Calculated properties

Sr-Ag-In compound Sr2Ag3In (Cm, no. 8), at 1 GPa
functional: r²SCAN
density of states within about 0.2 eV of the Fermi level: 0.567 states/eV per atom